Simulation summary

HSE predicts that Hf6C3N2O(100) [C2/m] (13.7 Å slab) has a workfunction of 2.3 eV.
HSE gives Ag7Cu3(010) [Amm2] (7.9 Å slab) a workfunction of 4.0 eV.